First-principles data

Within r²SCAN, Cr$_5$S$_8$Sn [Cm] is found to have a D$_{calc}$ of 4.05 g cm⁻³.

La4IrCu [P21/m] was studied in r²SCAN, where its D$_{calc}$ equals 7.55 g cm⁻³.